Computed values

crystal  symmetry  case  method  remark  result
Ni7Co  R-3m  -  HISS  doubtful: the cell isn't fully relaxed  V/N 12.4 Å³ per atom
RuCo₃NiAg₃  P1  ordered P1 structure with 40% unlike-atom pairs  HSE  -  density of states within about 0.4 eV of the Fermi energy 0.336 states/eV per atom; spin polarization near the Fermi level -29.23 %; largest local spin magnetic moment μ_spin 2.174 μB